Computed values

trigonal selenium, pressure: 1 GPa
functional: MACE-MPA-0 (machine-learned potential)
remark: doubtful: the reference from which the result counts may be unsound
enthalpy difference with respect to the C2/m structure: -140.7 meV/atom

hexagonal indium monosulfide (InS) (P-6m2), pressure: 1.5 GPa
functional: PET-MAD-S 1.6 (machine-learned potential)
remark: doubtful: it includes the strain energy of another functional's geometry
enthalpy difference with respect to the C2/m structure: 5.98 meV/atom